orthorhombic AgZn₅ in Cmmm, No. 65, (001)-plane biaxial strain: -1.2% | r2SCAN (remark: doubtful) | energy difference ΔE with respect to the unstrained lattice: 2.064 meV per atom